PBEsol ΔSCF on r2SCAN+rVV10 geometries predicts that a surface Cu atom (bonded to 9 Cu, and to Se of the adsorbate; 0.1 Å above the adsorbate-free surface's top heavy atom) beside intact adsorbed H2Se on adsorbate-free Cu (111) facet (coverage 1.14 × 10¹⁴ cm⁻²) (remark: its lab check passed, but had no case like this) has a Cu 2p3/2 BE (vs. E_F, one-point calibration to experiment) of 932.79 eV and a Cu 2p3/2 binding energy shift relative to the substrate peak of -0.02 eV.